formula & case & theory & remark & result \\
\hline
LaAlO3 (amorphous) & one N2 molecule, at the bottleneck of one simulation cell, centered 1.47 Å from the nearest atom of the unperturbed glass, shortest guest–host contact N···O 2.46 Å & transition-state theory on r²SCAN+rVV10 & not checked against measurements; a learned potential made the glass; bonds of the glass change; the gas only turns or shifts at the saddle; one of the path's saddles is unconfirmed, so the barrier may be too low; a lower path may be missing; uncertain by an order of magnitude or more; a real film may be far more permeable & decimal logarithm of the permeability P (mol m⁻¹ s⁻¹ Pa⁻¹) of that simulation cell in the dilute-gas limit at 25 °C -64.5; decimal logarithm of the permeability P (mol m⁻¹ s⁻¹ Pa⁻¹) of that simulation cell in the dilute-gas limit at 200 °C -46.2; decimal logarithm of the permeability P (mol m⁻¹ s⁻¹ Pa⁻¹) of that simulation cell in the dilute-gas limit at 400 °C -36.9 \\
glassy SiO_x at x = 1.5 (Si44O66 structural model) & one triplet O2 molecule & transition-state theory on r²SCAN+rVV10 & not checked against measurements; the glass is a bond-switching model; the search can miss sites where the gas takes an electron or reacts; uncertain by an order of magnitude or more; a real film may be far more permeable & log10 permeability in mol/(m s Pa) at 25 °C (dilute-gas limit, median of 5 cells) -26.0; log10 permeability in mol/(m s Pa) at 200 °C (dilute-gas limit, median of 5 cells) -22.0; log10 permeability in mol/(m s Pa) at 400 °C (dilute-gas limit, median of 5 cells) -19.9; log10 permeability in mol/(m s Pa) at 900 °C (dilute-gas limit, median of 5 cells) -17.7 \\